| compound | space group | system | functional | remark | result |
|---|---|---|---|---|---|
| Ta<sub>6</sub>PtAl | Pm-3 | lattice parameters set to Mo<sub>6</sub>PtAl values | DFT-PBEsol | doubtful | density of states within about 0.2 eV of the Fermi level 1.197 states/eV per atom |
| NaYSi2O6 | P4/mmm | at 4 GPa | DFT-PBEsol | - | volume 9 Å³ per atom |